Task: estimate the PET-MAD-S 1.6 (machine-learned potential) result for BaZrSb6 [#12] ((001) in-plane biaxial strain of +2.4%, no out-of-plane cell relaxation).
Answer: strain energy Es 7.855 meV/atom and average in-plane stress (tensile positive) 1.569 GPa

Task: estimate the PBE result for C2SiN4 [#9] (remark: doubtful).
Answer: formation enthalpy 0.29 eV per atom

Task: estimate the HSEsol result for KLa2TaO6 [#99].
Answer: theoretical band-gap energy 3.35 eV

Q: What does PBEsol give for Li2BiAsO6 [#83] (remark: doubtful)?
A: The D(E) averaged from about 0.2 eV below to about 0.2 eV above EF is 0.116 states/eV per atom.

Task: estimate the PET-MAD-S 1.6 (machine-learned potential) result for InAlPAs [#156] ([11-20] axis strained uniaxially by +4.5%).
Answer: strain energy Es 13.43 meV/atom and tension-positive uniaxial stress 3.936 GPa

Task: estimate the GLLB-SC result for K2AgSbCl6 [Fm-3m] (at 2 GPa).
Answer: theoretical minimum direct band gap 3.155 eV

Q: What does PBEsol give for LiYCu4 [#216]?
A: The lattice constant a is 7.060 Å, the theoretical density is 6.606 g/cm³, the average nearest-neighbour interatomic distance is 2.622 Å, the shortest Cu–neighbor distance in the first coordination shell is 2.469 Å and the largest Cu–ligand distance in the first coordination shell is 2.523 Å.

Q: What does PBEsol give for InGaSeTe [#46] (-1.2% (001) biaxial strain)?
A: The average volume per atom is 26.0 Å³ per atom.